First-principles data

| Compound | Space group | Functional | Result |
|---|---|---|---|
| SrAgGaF<sub>6</sub> | P-31c, No. 163 | r2SCAN meta-GGA | second-order elastic constant C<sub>11</sub> 116 GPa; second-order elastic constant C<sub>12</sub> 76.3 GPa; second-order elastic constant C<sub>13</sub> 37.7 GPa; second-order elastic constant C<sub>33</sub> 33.9 GPa; second-order elastic constant C<sub>44</sub> 14.6 GPa; second-order elastic constant C<sub>15</sub> 1.8 GPa |
| Au<sub>4</sub>Sn<sub>2</sub>GeBi | I4/mmm, No. 139 | r2SCAN meta-GGA | ΔH<sub>f</sub> 0.02 eV/atom |
| C16H14Br2CuN2O4 | C2/c | r²SCAN+rVV10 shifted to the HSE06 gap | RI at 589 nm (along b) 1.71; refractive index (589 nm, 14° from c) 1.88; principal refractive index at 589 nm (40° from a) 2.19 |
| Rb<sub>3</sub>CuHg<sub>2</sub>F<sub>9</sub> | C2/m, No. 12 | r2SCAN meta-GGA | magnitude of m<sub>s</sub>(Cu) with SOC 0.75 μ_B |
| Yb<sub>2</sub>P<sub>2</sub>O<sub>7</sub> | C2/m, No. 12 | HSE06 hybrid DFT | theoretical E<sub>g</sub> (direct) 2.37 eV; theoretical band gap with SOC 1.74 eV; theoretical minimum direct band gap with spin-orbit coupling 1.74 eV |
| cubic double perovskite Ba<sub>2</sub>LuOsO<sub>6</sub> | - | r2SCAN meta-GGA | energy above the ground-state hull 0.0 meV/atom; atomization energy per atom 6.14 eV/atom; mass per unit volume 8.55 g/cm3; formation enthalpy with spin-orbit coupling -2.783 eV/atom |
| La<sub>3</sub>Mg<sub>2</sub>Zn<sub>9</sub> | Immm, No. 71 | r2SCAN meta-GGA | reflectance at 450 nm 64 %; reflectance at 550 nm 62 %; reflectance at 633 nm 63 %; reflectance at 650 nm 63 % |
| Li<sub>3</sub>SmTb<sub>2</sub>S<sub>6</sub> | C2/m, No. 12 | r2SCAN meta-GGA | ΔH<sub>f</sub> -2.10 eV/atom |
| SrPtAu<sub>11</sub> | C2/m, No. 12 | r2SCAN meta-GGA | V<sub>zz</sub>(Sr) -1.74 ×10²¹ V/m²; strontium electric field gradient (EFG) asymmetry parameter 0.84; absolute value of eQV_zz/h at the strontium nucleus 12.8 MHz; frequency of the uppermost Sr NQR line 2.01 MHz |
| Na<sub>2</sub>MnSnCl<sub>6</sub> | R3, No. 146 | r²SCAN+U+rVV10 | basal-plane hole effective mass 2.3 m_0; m<sub>h</sub>* (∥ c) 1.8 m_0 |
| Sr2Pd3Pt | R-3m | r2SCAN meta-GGA | elastic shear modulus 38.3 GPa; E 102 GPa; Poisson's ratio ν 0.33; mass per unit volume 9.49 g/cm3; bulk modulus of elasticity 100 GPa; universal anisotropy factor A<sub>U</sub> 0.22 |
| LaGaBi<sub>2</sub> | P6/mmm, No. 191 | r²SCAN+rVV10 | La 5d partial density of states at the Fermi level per eV per La atom 0.12; La 4f partial density of states at the Fermi level per eV per La atom 0.053; Ga 4s partial density of states at the Fermi level per eV per Ga atom 0.046; Ga 4p partial density of states at the Fermi level per eV per Ga atom 0.22; Bi 6s partial density of states at the Fermi level per eV per Bi atom 0.020; Bi 6p partial density of states at the Fermi level per eV per Bi atom 0.28 |
| BaAlPbH | P3m1, No. 156 | r²SCAN+rVV10 | splitting of the top two valence bands 0.00 eV |
| Y<sub>2</sub>PdGa | P4/mmm, No. 123 | r2SCAN meta-GGA | Y 4d orbital occupancy per atom 2.0; occupied Y 4d band center relative to the Fermi level -2.23 eV; Pd 4d orbital occupancy per atom 9.3; occupied Pd 4d band center relative to the Fermi level -3.37 eV; Ga 4s orbital occupancy per atom 1.2; occupied Ga 4s band center relative to the Fermi level -6.37 eV |
| Mg<sub>6</sub>RhPt<sub>2</sub> | P-3m1, No. 164 | r2SCAN meta-GGA | real dielectric function ε<sub>1</sub>(633 nm) -7.4; imaginary part of the relative permittivity at 633 nm 13 |
| La<sub>2</sub>Ni<sub>2</sub>In | Cmmm, No. 65 | r2SCAN meta-GGA | La 5d partial density of states at the Fermi level per eV per La atom 0.68; La 4f partial density of states at the Fermi level per eV per La atom 0.078; Ni 3d partial density of states at the Fermi level per eV per Ni atom 0.38; In 5s partial density of states at the Fermi level per eV per In atom 0.045; In 5p partial density of states at the Fermi level per eV per In atom 0.48 |